Y2CI2 (space group R-3m)
functional: r²SCAN+D4
density: 5.40 g/cm³
energy above competing phases: -4 meV/atom

CaFe2P2 (space group I4/mmm)
functional: GGA-PBEsol
density: 5.13 g/cm³
states at Fermi level: 0.38 per eV per atom

platinum nickel germanide (Pt₂NiGe) (space group Fmmm, #69)
functional: r²SCAN
density: 15.60 g/cm³
energy above competing phases: 16 meV/atom
cohesive energy: 5.29 eV/atom
states at Fermi level: 0.25 per eV per atom

FeSeS (space group P2₁/c, #14)
functional: r²SCAN
density: 6.18 g/cm³
cohesive energy: 3.78 eV/atom

calcium zinc bromide (CaZnBr₄) (space group I4₁/a, #88)
functional: r²SCAN+rVV10
density: 4.28 g/cm³
cohesive energy: 3.26 eV/atom

Cs2TeS2 (space group Imm2)
functional: r²SCAN+rVV10
density: 4.34 g/cm³
energy above competing phases: 28 meV/atom
cohesive energy: 3.06 eV/atom

Ta₃AsTe₃ (space group P6₃/m, #176)
functional: r²SCAN
density: 9.94 g/cm³
energy above competing phases: 28 meV/atom
cohesive energy: 5.25 eV/atom
states at Fermi level: 0.23 per eV per atom

Ra-Sr compound Ra₃Sr (space group P6₃/mmc, #194)
functional: r²SCAN
density: 4.57 g/cm³

Mg2SbI (space group I-42d)
functional: r²SCAN+rVV10
density: 3.47 g/cm³
energy above competing phases: 149 meV/atom
cohesive energy: 2.59 eV/atom

LiHg3 (space group Fm-3m)
functional: r²SCAN
density: 11.57 g/cm³
cohesive energy: 0.92 eV/atom
states at Fermi level: 0.263 per eV per atom

rubidium gold phosphide (Rb₃Au₃P₂) (space group R-3m, #166)
functional: r²SCAN+rVV10
density: 6.68 g/cm³
energy above competing phases: -51 meV/atom
cohesive energy: 3.18 eV/atom

K2LiAlH6 (space group Fm-3m)
functional: r²SCAN+rVV10
density: 1.70 g/cm³
energy above competing phases: -23 meV/atom
cohesive energy: 2.50 eV/atom
measured: K2LiAlH6 (R-3m): density = 1.571 g/cm³